Computed values

[LAK on r2SCAN geometries] reduced-density amorphous InGaZnO4 (ρ = 5.53 g cm⁻³), In atom (neighbours O at 2.02, 2.11, 2.12, 2.13 and 2.21 Å; nearest metal Ga at 3.01 Å; 2.69 Å from the defect) at interstitial H (charge 0; as H on metal; nearest metals In at 2.1 Å, In at 2.7 Å, In at 2.8 Å, Zn at 3.0 Å and In at 3.4 Å) (remark: a learned potential made the glass; this form is never the stable one in HSE06): net s spin on the atom (in its PAW sphere) = -0.005 electrons, net p spin on the atom (in its PAW sphere) = -0.006 electrons, net d spin on the atom (in its PAW sphere) = -0.001 electrons
[LAK on r2SCAN geometries] amorphous Ga-Zn oxide (Ga:Zn = 2:1), Ga atom (neighbours O at 1.89, 1.92, 1.94 and 2.03 Å; nearest metal Ga at 2.96 Å; 1.88 Å from the defect) with the most spin in its sphere at an O vacancy (charge +1; the missing O was bonded to 3 Ga; nearest metals Ga at 1.6 Å, Ga at 1.8 Å, Ga at 1.9 Å, Ga at 3.3 Å and Zn at 3.5 Å) (remark: a learned potential made the glass; it may ionize in a larger cell; this form is never the stable one in HSE06): net s spin on the atom (in its PAW sphere) = 0.069 electrons, net p spin on the atom (in its PAW sphere) = 0.060 electrons, net d spin on the atom (in its PAW sphere) = 0.015 electrons
[HSE06 on r2SCAN geometries] amorphous gallium-zinc oxide (1:2 Ga:Zn), O atom (neighbours Ga at 1.83 Å (which has 3 O), Zn at 1.92 Å (4 O), Zn at 1.97 Å (4 O); 3.63 Å from the defect) at an O vacancy holding one H (charge 0; as H on metal; the missing O was bonded to 1 Ga and 3 Zn; nearest metals Ga at 2.0 Å, Zn at 2.0 Å, Zn at 2.3 Å, Zn at 2.6 Å and Ga at 3.5 Å) (remark: a learned potential made the glass; this form is never the stable one in HSE06): net s spin on the atom (in its PAW sphere) = 0.009 electrons, net p spin on the atom (in its PAW sphere) = 0.063 electrons
[HSE06 on r2SCAN geometries] amorphous phase of In-Ga-Zn-O with 5:1:3 cation stoichiometry, In atom (neighbours O at 2.00, 2.15, 2.19, 2.20 and 2.26 Å; nearest metal Zn at 2.92 Å; 2.2 Å from the defect) at an O vacancy (charge +1; the missing O was bonded to 3 In and 1 Zn; nearest metals Zn at 1.8 Å, In at 2.2 Å, In at 2.3 Å, In at 2.5 Å and In at 3.6 Å) (remark: a learned potential made the glass; it may ionize in a larger cell; this form is never the stable one in HSE06): net s spin on the atom (in its PAW sphere) = 0.025 electrons, net p spin on the atom (in its PAW sphere) = 0.027 electrons, net d spin on the atom (in its PAW sphere) = 0.012 electrons